DFT-HSE06 gives a (11-20)-oriented surface of SrIrGaO6 (strontium iridium gallium oxide) (P312) (10.3 Å thick) (remark: doubtful: this k-mesh is coarse for a metal) an ionisation energy of 6.85 eV.

DFT-HSE06 predicts that intermetallic ScMo2Al4 (I4/mmm) has a bulk modulus of 148 GPa.

PET-OMat-S (machine-learned potential) predicts that Sn_{Si} (site 2 of 5) in Ge9Si5 (Cm) (site fraction 1/15) has a substitution energy of 0.27 eV.

DFT-PBEsol gives Sb_{Sn} (next to 11 Ag and 1 Sn) in intermetallic Ag8Sn3 (C2/m) (site fraction 1/9) a substitution energy of 0.27 eV.

DFT-HSE06 predicts that a (10-10)-oriented surface of Y3MnAl3Si2 (yttrium manganese aluminum silicide) (P-62m) (17.7 Å thick) (remark: not the ground state) has a density of states within about 0.2 eV of the Fermi energy of 0.344 states/eV per atom, a near-E_F spin polarization of -7.62 % and a maximum atom-resolved spin moment of 3.654 μ_B.

DFT (LDA) predicts that the intermetallic NbGa (001) surface (I4_1/amd) (14.8 Å thick) has a work function of 4.11 eV.

DFT-PBEsol predicts that KBr2 (potassium bromide) (C2/m) has an enthalpy of formation of -1.30 eV atom⁻¹.

DFT-r2SCAN predicts that a neutral N vacancy (site 1 of 2) in Hf8C3N3S2 (P-3m1) (48-atom cell) has a density of states within about 0.4 eV of the Fermi energy of 0.303 states/eV per atom.